Calculated properties

formula	symmetry	case	functional	remark	result
isolated Cu adatom on Cu(111) with in-surface Pt at a concentration of 1/4 ML	-	-	DFT-PBEsol	not checked against measurements; the added element's arrangement is assumed	Ea for hopping along the fast-diffusion direction 0.114 eV
non-crystalline InGaZnO4 with 6.9 surface OH groups per square nanometer	-	reaction O-H* + Ru(tmm)(CO)3 → O-Ru(CO)3(tmm·H)* (Ru(tmm)(CO)3 = tricarbonyl(trimethylenemethane)ruthenium) at a full inhibitor layer of butanethiol (bound by BuSH + OH* → C4H9S* + H2O; 5.2 per nm²), less one molecule per cell,, 1.16 nm² surface unit cell	HSE06-D3(BJ)//r2SCAN+rVV10	not checked against measurements; a higher saddle may lie on the way; from a constrained structure, not a true saddle; one patch of a glass that a learned potential made; the slab has a lower form	TS energy relative to separated reactants 2.77 eV; reaction barrier from the adsorbed state 3.26 eV; transition-state energy difference between the inhibited and uninhibited surfaces (inhibited − uninhibited, each at its best site) 2.43 eV
Y in place of Zr paired with a vacancy of O at the 180° domain wall on (010) in polar orthorhombic (Pca21) ZrO2	-	with the tetragonal pattern kept and the polar layers in register, charge +1, defect at (0, 0, 0) and (-0.25, -0.25, 0.25) of the non-polar parent's cell, 3-fold O site, one defect per 54 Å² of wall	HSE06 on r2SCAN+rVV10 geometries	not checked against measurements; the wall slides freely from some places; uncorrected for its images' field, which can attract the wall	energy of attraction between the defect and the domain wall (negative if they repel) 0.971 eV
the gas-phase reaction Al(N(CH3)2)2(iPr-amd) → AlH(N(CH3)2)(iPr-amd) + CH3NCH2	-	iPr-amd: N,N'-diisopropylacetamidinate	ωB97M(2)//PBE0-D3(BJ)	the same calculation in ωB97M-V missed its lab check on main-group barriers	activation enthalpy at 298 K (one step) 219.8 kJ/mol
gaseous In(NiPr2)3	-	-	PBE0-D3(BJ)	-	shortest In-N bond in the coordination sphere of the central atom 2.047 Å; longest In–N distance from central atom to ligand 2.063 Å; intrinsic atomic orbital charge on the central In 0.97 e; QTAIM charge on the central In 1.64 e
HfZrO4	P-1	Ta on Hf's site, an ordered alloy	r2SCAN with HSE06 band edges	such peaks were too low in GaN; this method missed its lab check on levels	Eem (radiative h⁺ capture, initial charge 0) 3.76 eV
amorphous In-Ga-Zn-O (In:Ga:Zn = 3:1:2)	-	O atom (bonded to 2 In and 1 Ga; 3.38 Å from the defect) at interstitial H (charge +1; as a hydroxyl; nearest metals In at 2.6 Å, In at 2.6 Å, In at 2.7 Å, In at 3.1 Å and In at 3.3 Å)	HSE06 on r2SCAN geometries	such values missed their lab check; a learned potential made the glass	electric quadrupole coupling constant C_Q of the O-17 nucleus 5.67 MHz
C dangling bond (backed by three Si) with added F near the interface of nitrided SiO2 on the polar faces of 4H-SiC	-	1.0 Å into the 4H-SiC from interface 2, the C face, (000-1), of 4H-SiC against nitrided SiO2	DFT-HSE06	one site in one model; the site was built around H, so may be tight; a lower structure may be missing; not checked against measurements	passivation energy (negative if exothermic) relative to molecular F2, for EF at the 4H-SiC mid-gap -2.79 eV; passivation reaction energy (negative if exothermic) from HF, releasing 1/2 H2 (Fermi level at mid-gap of 4H-SiC) 0.11 eV
methylated amorphous SiO2 with 2.8 × 10¹⁴ Si-CH3/cm² and 1.4 × 10¹⁴ OH/cm² (SiOCH model)	-	(ethylcyclopentadienyl)(pyrrolyl)ruthenium adsorbed on a full inhibitor layer of bis(dimethylamino)dimethylsilane (bound by SiMe2(NMe2)2 + H* → SiC4H12N* + C2H7N; 0.7 per nm²), 1.45 nm² surface unit cell	r2SCAN+rVV10	one patch of a glass that a learned potential made; the slab may have a lower form	d_min(H_molecule–O_surface) 2.33 Å; elevation of the precursor's Ru above the highest non-hydrogen atom of the undisturbed layer 0.2 Å; net charge of the adsorbed molecule by Bader charge analysis 0.00 e
wurtzite-type AlN with scandium on 16.7% of the cation sites, segregated to every second (0001) plane	-	homogeneous ferroelectric switching via the layered hexagonal (h-BN-like) state, Al40Sc8N48 supercell, zero external stress	DFT-r2SCAN	not checked against measurements	ferroelectric switching energy barrier 167.5 meV per formula unit; energy difference between the reversed and initial states at fixed dopant positions 0.0 meV per formula unit
non-crystalline In-Zn oxide of metal composition In:Zn = 1:3	-	In atom (bonded to 5 O; to 6 O without the defect; 2.57 Å from the defect) at an O vacancy (charge +2; the missing O was bonded to 4 In; nearest metals In at 2.2 Å, In at 2.5 Å, In at 2.6 Å, In at 2.6 Å and Zn at 2.9 Å)	LAK on r2SCAN geometries	such values missed their lab check, which had only other elements; a learned potential made the glass	¹¹⁵In NMR quadrupolar coupling parameter C_Q 363 MHz
gas-phase reaction Al(OMe)3 + HF → AlF(OMe)2 + MeOH	-	-	r2SCAN-D4//PBE0-D3(BJ)	not checked against measurements	reaction enthalpy change, ΔH_rxn (298 K) -48.3 kJ/mol